Calculated properties

Sr2Pd3Ge (R-3m, rhombohedral) was studied in HISS, where its computed band gap Eg equals 0.0 eV.